DFT results

## Cs4KLiFe2F12 in R-3m, #166
r²SCAN+U results
theoretical bandgap energy: 4.0 eV

## Hg2PtI6 in P-1, #2
HSE06 hybrid DFT results
theoretical bandgap energy: 1.1 eV

## TlLaF6 in C2, #5
r2SCAN meta-GGA results
theoretical bandgap energy: 3.2 eV

## SnSe in Cmc21
DD-r²SCANH with spin-orbit coupling results
theoretical bandgap energy: 0.9 eV
observed: SnSe (orthorhombic, Pnma): band gap 0.9 eV

## ErB3O6 in P21, #4
GGA-PBE results
remark: 4f levels left out
theoretical bandgap energy: 5.3 eV

## Rb2BaCdBi2 in Pmc21, #26
HSE06 hybrid DFT results
theoretical bandgap energy: 0.2 eV

## Sr2FeTcO6 in C2/m, #12
r2SCAN meta-GGA results
theoretical bandgap energy: 0.0 eV

## BaGa2Se4 in I422
rev-vdW-DF2 results
theoretical bandgap energy: 1.7 eV